DFT results

copper aluminium diselenide(101) surface [P4₂/m], 12.5 Å film by PBEsol+D3(BJ) => IP 5.74 eV
ordered Zr₀.₅Ti₀.₅S₂ [P2/m], free-standing 2D crystal, 1 layer by rev-vdW-DF2 => IP 6.24 eV
ZrP₂O₆F₂ [P3̄m1], free-standing 2D crystal, 2 layers by LDA => IP 8.21 eV
SrH2PbO2Br2 [Cm], (010) surface, 6.0 Å film by TM => IP 5.33 eV